Computed values

Calculations on F hopping between interstitial positions in dimolybdenum carbide (Mo2C) (space group Pbcn) (∥ [001] (fastest axis), P_HF = P_H2 = 1 bar, dilute behavior assumed, formation of compound phases excluded) with PBEsol + harmonic transition-state theory on rescaled r2SCAN geometries and vibrations (remark: not checked against measurements) yield a log₁₀ of the permeability Φ (atoms m⁻¹ s⁻¹) at 100 °C of -35.6, a log₁₀ of the permeability Φ (atoms m⁻¹ s⁻¹) at 400 °C of -12.1 and a log₁₀ of the permeability Φ (atoms m⁻¹ s⁻¹) at 800 °C of -1.0. With DD-PBE0 on HSE06 geometries, we obtain for Ga on Hf's site next to Ta on Hf's site in HfZrO4 (space group Pc) (polar orthorhombic phase, Hf and Zr in alternate (001) planes, charge +1, spin 1/2, about C1 symmetry, nucleus: Ta with 7 O at 1.92 to 2.27 Å, part of the defect, 4.22 Å from the atom with the most spin) (remark: transition-metal guests' couplings missed their lab check; a lower, rearranged state exists; the isotropic part lacks core polarization) an anisotropic hf constant b(¹⁸¹Ta) (defined by A∥ = a + 2b) of 0.41 MHz. Calculations on S on O's site in β-Ga2O3 (space group C2/m) (on the O site with 3 Ga neighbours at a mean 1.91 Å, net spin 1 μB at charge +3 and 0 μB at charge +2) with r²SCAN (remark: one charge is never the lowest (negative U); one charge would lose its carrier to a band; such energies were too low in their lab check) yield a classical (Franck-Condon) emission energy for radiative electron capture at charge +3 of 2.15 eV. Calculations on a N–vacancy defect pair (N_O–V_O) in A-lanthana (charge 0, spin 1/2, on the O site with 6 La at a mean 2.73 Å and the O site with 4 La at a mean 2.39 Å, about Cs symmetry, nucleus: La with 1 N at 2.33 Å and 5 O at 2.33 to 2.84 Å, 4.09 Å from the atom with the most spin, mean of 2 alike) with HSE06 yield a Voronoi spin population of the atom of 0.115 electrons, a l = 0 projected spin population in the atom's PAW sphere of 0.002 electrons, a local p-channel spin population (PAW-sphere projection) of 0.008 electrons, a Nd↑ − Nd↓ in the atom's PAW sphere of 0.014 electrons and a f-orbital spin population in the atom's PAW sphere of 0.004 electrons. With RPBE//r2SCAN+rVV10, we obtain for the reaction S-H* + Si2Cl6 → S-Si(SiCl3)Cl2* + HCl (first ligand exchange; SiCl3 = trichlorosilyl) on zinc-blende ZnS(110), with one H2S for each top Zn, a third of them split into SH and H (1.22 nm² cell) (remark: r2SCAN+rVV10 missed its lab check on barriers; the reference surface relaxed to a lower form) an activation barrier from the adsorbed state of 0.95 eV, a relative energy of the transition state (zero = separated reactants) of 1.43 eV, a ΔE‡_rev (adsorbed products) of 0.61 eV and a maximum uphill energy along the full pathway through desorption, from any state to any later one of 1.43 eV. Calculations on a Ge–Nb defect pair (Ge_Zr–Nb_Zr) in monoclinic zirconium dioxide (defect charge of -1) with r²SCAN yield a Bader atomic charge at a single O site (distance to defect centre: 1.1 Å) of -1.24 e, a Bader atomic charge at a single O site (distance to defect centre: 2.0 Å) of -1.26 e, a Bader atomic charge at a single O site (distance to defect centre: 2.3 Å) of -1.30 e, a Bader atomic charge at a single O site (distance to defect centre: 2.5 Å) of -1.30 e, a Bader atomic charge at a single O site (distance to defect centre: 2.9 Å) of -1.34 e and a Bader atomic charge at a single Zr site (distance to defect centre: 2.9 Å) of 2.66 e. Calculations on Ta self-diffusion along the Σ11 (332)[1-10] symmetric tilt grain boundary in bcc Ta with PBEsol (remark: the same calculation in r2SCAN missed its lab check) yield a VFE of Ta of 1.65 eV and a formation energy of the Ta self-interstitial atom (SIA) of 2.20 eV. With r2SCAN+rVV10, we obtain for wurtzite ZnS with Mg on 41.7% of the cation sites (stress-free, one quasi-random Zn28Mg20S48 cell) (remark: not checked against measurements) an a lattice parameter of 3.882 Å and a c-axis lattice constant of 6.326 Å. With rev-vdW-DF2, we obtain for the reaction NH3* → NH2* + H* on Ir(111) precovered with 1.9 hfac per nm² (1.61 nm² cell, hfac: hexafluoroacetylacetonate) (remark: this method missed its lab check on clean surfaces' barriers; the layer rearranges into a higher form than its reference, and a lower one may exist) an activation energy of the reverse reaction from the separately adsorbed products of 1.16 eV. With r²SCAN, we obtain for a Ga atom (bonded to 4 O; 2.95 Å from the defect) at an O vacancy (charge +2; the missing O was bonded to 2 Ga and 1 Zn; nearest metals Ga at 2.0 Å, Zn at 2.2 Å, Ga at 2.2 Å, Ga at 2.9 Å and Ga at 2.9 Å) in amorphous In-Ga-Zn-O (In:Ga:Zn = 1:3:2) (remark: such values missed their lab check; a learned potential made the glass) a C_Q(⁷¹Ga) of 23.0 MHz and a η (EFG) of 0.34. Calculations on hydroxylated MgO(111), with 13.1 bridging OH per nm², after replacing 13.1 OH per nm² by F (0.92 nm² cell) with r2SCAN+rVV10 yield a total number of ruptured back bonds in the cell of 0. Calculations on the reaction SiH3CH3* → CH3* + SiH3* on Si-terminated tetragonal MoSi2(112) precovered with 2.4 (CH3)3CN per nm² (lateral cell area: 1.65 nm²) with harmonic transition-state theory on RPBE//rev-vdW-DF2 (remark: a structure isn't fully relaxed; the barrier may be too low, as DFT didn't follow the whole path; the reactant is unbound in this method, so this means little) yield a log10(kf/s⁻¹) at 200 °C of -9.9, a log10(kf/s⁻¹) at 300 °C of -6.0 and a log10(kf/s⁻¹) at 400 °C of -3.2. With DD-PBE0 on HSE06 geometries, we obtain for a C–vacancy defect pair (C_O–V_O) in hafnia (HfO2) (space group Pca2_1) (charge +3, spin 1/2, on the O site with 3 Hf at a mean 2.10 Å and the O site with 4 Hf at a mean 2.18 Å, about C1 symmetry, nucleus: O with 3 Hf at 2.03 to 2.14 Å, 2.66 Å from the atom with the most spin) (remark: the electron may be partly the host's own) a ¹⁷O A_iso of -15.7 MHz, a ¹⁷O dipolar hyperfine coupling T (A∥ = a_iso + 2T) of -5.37 MHz, a ¹⁷O nuclear quadrupole coupling e²Qq/h of 1.92 MHz and a Voronoi spin population of the atom of 0.038 electrons. With HSE06-D3(BJ)//r2SCAN+rVV10, we obtain for the etch step (*Si)2SiBr2 + F2(g) → (*Si)SiBr2F + *SiF (F2 breaking the Si-Si back bond; once the site has reacted with 1 Br2) on Br-terminated Si(100)-(2×1) (one Br per dimer atom) (1.18 nm² slab model) (remark: includes the strain of a crowded layer; its k-points omit Γ, so the gap may be too wide; one ligand starts as a bridge to another atom) a calculated energy gap Eg of the thin slab with its surface states prior to the reaction of 1.85 eV, an E_HOMO (slab, before reaction, vs. vacuum) of -6.11 eV and a slab conduction band minimum (CBM) including surface states, relative to vacuum, before reaction of -4.26 eV. Calculations on S substituting for O near the interface of amorphous HfO2 on single-layer WS2 (interface 1, depth 1.3 Å into a-HfO2, 3 hafnium neighbors) with HSE06+D3(BJ) (remark: one site in one model) yield a net spin moment of the cell at charge 0 of 0.00 Bohr magnetons, a shortest bond length of the S atom, to Hf, charge state 0 of 2.500 Å and an IAO-based partial atomic charge on S at total charge 0 of -0.58 e. Calculations on an ordered monolayer of the phosphonic acid C12H11O3P (R-PO(OH)2 → RPO3H* + H*, R = biphenyl-4-yl, H* on a surface anion) on clean wz-ZnO(10-10) surface (2-molecule cell, 2.39 molecules/nm²) with rev-vdW-DF2 (remark: this kind of calculation missed its lab check; such changes were mostly too negative; protons moved, so the layer isn't quite the equation's product) yield a work function change upon coating (vacuum level shift, no band bending) of -0.10 eV. Calculations on the SiCl4* → SiCl3* + Cl* step on Co/Si-terminated CoSi(100) carrying 1.3 preadsorbed N,N'-diisopropylacetamidinate (iPr-amd) ligands per nm² (1.56 nm² cell, iPr-amd: N,N'-diisopropylacetamidinate) with harmonic transition-state theory on r2SCAN+rVV10//rev-vdW-DF2 (remark: the same calculation in rev-vdW-DF2 missed its lab check on clean surfaces' barriers; any barrier to entering the layer is left out; DFT didn't follow the whole path; the slab's lower magnetic state isn't used; may be too fast, as any rise to the separated fragments isn't counted) yield a log10 of the reactive sticking probability at 300 °C, assuming no blocking by the layer of -3.8. With r²SCAN, we obtain for Al incorporated on the Ge sublattice (Al_Ge) in α-quartz germania (N↑ − N↓ equivalent to 2 μB at q = +1 and 1 μB at q = 0, higher-lying local minimum at q = +1) (remark: one charge would lose its carrier to a band; such values missed their lab check) a ħω_eff, charge state q = +1, along the +1/0 configuration coordinate of 18 meV, a relaxation energy in charge state 0, from the equilibrium geometry of charge state +1 of 0.45 eV, a Huang–Rhys factor S for relaxation in charge state 0 from the geometry of charge state +1 of 9.8, a ħω_eff, charge state q = 0, along the +1/0 configuration coordinate of 24 meV and a spectral width of the emission at T = 0 K (e⁻ capture, initial q = +1) of 0.41 eV. Calculations on the prereaction complex for the insertion SiH(CH3)3(g) + SiHCl(g) → CH3SiH(CH3)SiHClCH3(g) (S = 0) with ωB97X-D3(BJ) yield a r(Si–C) of the scissile bond of 1.85 Å, a MBO of the Si–C bond that breaks in the reaction of 1.17, an internuclear distance R(Si–Si) of the bond created by the reaction of 2.96 Å, a Si–Si Mayer bond order (bond formed in the reaction) of 0.26, a Si–C separation for the bond created by the reaction of 3.67 Å and a bond order (Mayer) of the Si–C bond formed on going from reactants to products of 0.00. Calculations on Fe migration by the vacancy mechanism in ZrSi2 (space group Cmcm) (on Zr's site, paired with a vacancy of Zr, axes c < a < b) with RPBE on r2SCAN geometries (remark: not checked against measurements; may not be converged with the cell's size) yield a solute–vacancy binding enthalpy at 0 K (positive when the pair is bound) of 0.58 eV. Calculations on Ir on Ta's site in Ta3N5 (space group Cmcm) (on the 8f site with 6 N neighbours at a mean 2.09 Å, with the pure elements as reservoirs) with HSE06 (remark: an unsure finite-size correction; a hybrid suits this metal reservoir poorly; not checked against measurements) yield a formation energy (charge +6, Fermi level at VBM) of 3.11 eV. Calculations on an O vacancy with added Cl near the SiO2/Si3N4 interface (0.2 Å deep in a-Si3N4, measured from interface 1) with r²SCAN (remark: one site in one model; not checked against measurements) yield an energy gain on capture of a free Cl atom (positive if bound) without change of the charge state 0 of 1.64 eV and a binding energy of Cl relative to a free Cl atom (positive if bound), Fermi level at the VBM of amorphous Si3N4 of 3.37 eV. With ωB97M-V//r2SCAN+rVV10, we obtain for the reaction OH* + HCOOH → O2CH* + H2O (surface group's replacement) on hydroxylated bixbyite In2O3(111), with 3.4 bridging OH per nm² (1.78 nm² cell) (remark: not checked against measurements; the product isn't quite the equation's) an E_rxn (separated products vs. separated reactants) of -0.88 eV, a reaction energy from separated reactants to adsorbed products, before desorption of -1.57 eV and a desorption energy of the gaseous product of 0.69 eV. Calculations on a free-standing 1.17 nm diameter [100] nanowire of purple plague (AuAl2) (space group Fm-3m) (Al24Au12 per period, 36 atoms in total) with r²SCAN yield a proportion of bulk bonds up to 3.12 Å long missing from the unrelaxed as-cut structure of 21 % and a fraction of undercoordinated atoms in the ideal bulk-cut structure of 64 %.